## CdLi₂SiTe₄ in I-4
PET-OMAD-S (machine-learned potential) results
bulk modulus: 27 GPa

## Pb₂SnS₃ in Immm
GGA-PBE results
volume: 26.5 Å³/atom

## CoNi3Si2 in Pmc21
SevenNet-0 (machine-learned potential) results
volume: 10.9 Å³/atom

## CoPtPd2Si4 in Pm, +3% uniaxial strain along [010]
GGA-PBEsol results
density of states within about 0.2 eV of the Fermi level: 0.258 states/eV per atom
energy relative to the unstrained cell: 3.224 meV/atom
uniaxial stress, positive in tension: 2.910 GPa

## Ga4PAsSb2 in P1, P1 order with 54% unlike pairs
DFT-LDA results
formation energy: -0.23 eV/atom

## Zr₅PbBa₄O₁₅ in Cmmm
DFT-LDA results
remark: doubtful
hole mass (harmonic mean over directions): 1.315 m_e

## Al₃La₃N₂O₆ in Cm, -2.4% uniaxial strain along [001]
GGA-PBEsol results
calculated smallest direct gap: 2.550 eV

## Ni₅MnCoFe₇ in P4mm
r2SCAN meta-GGA results
remark: doubtful: it includes the strain energy of another functional's geometry
formation energy: 0.01 eV/atom

## Al2PAs in P-4m2, +3.6% shear strain between [100] and [001]
PET-MAD-S 1.6 (machine-learned potential) results
lowest optical phonon at the zone centre (negative if imaginary): 128.3 cm⁻¹

## B8N7P in Pm, +1.6% uniaxial strain along [010]
r2SCAN meta-GGA results
calculated band gap: 0.92 eV

## SnSi₃ in R3m, on the lattice of GeSi3
GFN1-xTB (tight binding) results
lowest optical phonon at the zone centre (negative if imaginary): 25.83 cm⁻¹

## Li2GaAlGe2 in R3m, +3.6% shear strain between [11-20] and [0001]
SevenNet-l3i5+D3(BJ) (machine-learned potential) results
lowest optical phonon at the zone centre (negative if imaginary): 71.80 cm⁻¹